{"compound": "triclinic Mn2WO5 (manganese tungsten oxide)", "space_group": "P1, no. 1", "method": "r2SCAN+U", "volumetric mass density [g/cc]": 6.70, "energy relative to competing phases [meV atom⁻¹]": 48}
{"compound": "cubic BaSnF6 (barium tin fluoride)", "space_group": "F-43m, no. 216", "method": "r²SCAN", "magnetic moment per atom [μ_B/atom]": 0.0}
{"compound": "InMoO3", "space_group": "C2/m", "method": "r²SCAN", "volumetric mass density [g/cc]": 5.37, "energy relative to competing phases [meV atom⁻¹]": 64, "E_coh [eV atom⁻¹]": 5.13}
{"compound": "triclinic SnMoSe5 (tin molybdenum selenide)", "space_group": "P1, no. 1", "method": "r2SCAN+rVV10", "volumetric mass density [g/cc]": 5.80, "energy relative to competing phases [meV atom⁻¹]": 28, "E_coh [eV atom⁻¹]": 3.77}
{"compound": "Mn2BeSi3", "space_group": "P4/mmm", "method": "r²SCAN", "mean atomic volume [Å³/atom]": 11}
{"compound": "monoclinic Fe2GaCrO6 (iron gallium chromium oxide)", "space_group": "Cm, no. 8", "method": "r2SCAN+U", "energy relative to competing phases [meV atom⁻¹]": 29}
{"compound": "rhombohedral FeF3", "space_group": "R-3c, no. 167", "method": "r2SCAN+U", "maximum altermagnetic spin splitting [eV]": 0.15, "mean altermagnetic spin-splitting energy ⟨ΔE⟩ [eV]": 0.017, "altermagnetic (AM) stabilisation energy ΔE = min(E_non-AM) − min(EAM) [meV per magnetic atom]": 41.4}
{"compound": "orthorhombic YMn4Fe8 intermetallic", "space_group": "Fmm2, no. 42", "method": "r²SCAN", "enthalpy of formation [eV atom⁻¹]": 0.0}